Ca4Bi6O13 (Amm2), (120) surface, ending in 3 O over Ca, from the bulk band edges
functional: HSE
valence band maximum below the vacuum level: 5.95 eV

Zn3BeSe4 (P-43m), (110) surface, ending in ZnBeSe2 over Se, from the bulk band edges
functional: r²SCAN
valence band maximum below the vacuum level: 6.06 eV

Ba2FeGe2O7 (P-421m, No. 113), (110) facet, GeO termination above 2 O, from the bulk band edges
functional: HSE
valence band maximum below the vacuum level: 4.84 eV

antifluorite Li2Se, (111) facet, Li termination above Se, from the bulk band edges
functional: r²SCAN
valence band maximum below the vacuum level: 4.71 eV

LiSrBS3 (Pnma), (010) surface, ending in half a plane of Li over S, from the bulk band edges
functional: HSE
valence band maximum below the vacuum level: 6.03 eV

La2ScAlS6 (P21/c, No. 14), (10-1) facet, S termination above S and S, from the bulk band edges
functional: r²SCAN
valence band maximum below the vacuum level: 5.94 eV

MgZn2S3 (Cmc21, No. 36), (110) facet, MgZnS2 termination above MgZnS2, from the bulk band edges
functional: HSE
valence band maximum below the vacuum level: 6.80 eV

K4ThMo4O16 (I41/a, No. 88), (101) facet, O (out of KO) termination above K (out of KMo), Mo (out of KMo), 2 O, O, O, K (out of KO) and 2 O, from the bulk band edges
functional: r²SCAN
valence band maximum below the vacuum level: 7.00 eV